Computed values

Within LDA, Au2PbBaAs2 (space group P-3m1, no. 164) ((11-20) plane strained biaxially by +1.6%) is found to have a density of states N(E) averaged over approximately E_F ± 0.2 eV of 0.193 states/eV per atom.
Within optPBE-vdW, TiZnPt10P2 (space group I4/mmm) is found to have a formation energy per atom of -0.54 eV per atom.